Computed values

PBEsol ΔSCF on r²SCAN+rVV10 geometries gives a C atom (in a molecule with no bond to the surface; bonded to 3 H and C) of intact adsorbed RuCpEt(CO)2 on α-cristobalite SiO2(101) slab with single (Q3) silanols at a coverage of 4.9 nm⁻² (coverage 0.61 per nm²) (remark: not checked against measurements) a core-level C 1s binding-energy shift (relative to C bonded to 3 H and C in gaseous RuCpEt(CO)2) of 0.19 eV.
PBEsol ΔSCF on r²SCAN+rVV10 geometries gives a C atom (bonded to 3 C and Pt) of intact adsorbed Pt(MeCp)Me3 on bare, unpassivated (-111) surface of the monoclinic polymorph of HfO2 (coverage 0.76 per nm²) (remark: not checked against measurements) a core-level C 1s binding-energy shift (relative to C bonded to 3 C and Pt in gaseous Pt(MeCp)Me3) of -0.09 eV.
HSE06 ΔSCF on r²SCAN+rVV10 geometries gives a C atom (in a molecule with no bond to the surface; bonded to 3 C) of intact adsorbed benzaldehyde on (0001)-oriented α-Al2O3 with its surface hydroxylated to 15.3 bridging OH per nm² (coverage 0.73 per nm²) (remark: not checked against measurements; less sure, as electrons probably drifted into a level that the hole pulls down) a core-level C 1s binding-energy shift (relative to C bonded to 3 C in gaseous benzaldehyde) of -1.01 eV.